According to HSE06, C substituting for O next to Ta substituting for Zr in m-zirconia (charge 0, spin 1/2, on the O site with 4 Zr at a mean 2.21 Å, about C1 symmetry, nucleus: O with 3 Zr at 2.05 to 2.18 Å, 2.95 Å from the atom with the most spin) (remark: this charge is never the stable one) has a smallest-magnitude principal value of the ¹⁷O hyperfine tensor of -3.33 MHz, a ¹⁷O A-tensor eigenvalue of intermediate magnitude of -3.43 MHz, a largest-magnitude principal value of the ¹⁷O hyperfine tensor of -14.0 MHz and a core-polarization contribution to the ¹⁷O isotropic hyperfine coupling constant of 2.73 MHz.
According to DD-PBE0, H_i defect in amorphous In-Ga-Zn oxide, cation ratio In:Ga:Zn = 5:1:6 (realization no. 2 of the 162-atom cell, electron chemical potential at the CBM, atomic reference ½H2) (remark: a learned potential made the glass; not checked against measurements) has an E_form (q = +1, most stable site) of -0.89 eV.